{"compound": "amorphous Ga-Zn-O with Ga:Zn = 1:2", "system": "Zn atom (bonded to 4 O; 3.90 Å from the defect) at an O vacancy holding two H (charge 0; as two H on metals; the missing O was bonded to 1 Ga and 3 Zn; nearest metals Ga at 1.7 Å, Zn at 2.2 Å, Zn at 2.4 Å, Zn at 2.5 Å and Zn at 3.3 Å)", "method": "DFT-r2SCAN", "remark": "not checked against measurements; a learned potential made the glass; includes a lasting rearrangement of the glass; with the core hole its sign may differ", "initial-state Zn 1s binding-energy shift (relative to its element's mean in the defect-free film) [eV]": -0.17, "initial-state Zn 1s binding-energy shift (relative to the same atom without the defect) [eV]": 0.25}